DFT results

At the PBEsol level, CaSiP2O8 (space group C2/c) shows a formation energy from the elements of -2.70 eV atom⁻¹.
At the r²SCAN+D3(BJ) level, CuS2TaO7 (space group Cmcm) shows a formation energy from the elements of -1.64 eV atom⁻¹.
According to PBEsol, In3GaAs3P (space group P4/mmm) has a formation energy from the elements of -0.03 eV atom⁻¹.
According to r²SCAN+rVV10, Hf4TiC5 (space group R-3m) (remark: doubtful: it includes the strain energy of another functional's geometry) has a formation energy from the elements of -1.11 eV atom⁻¹.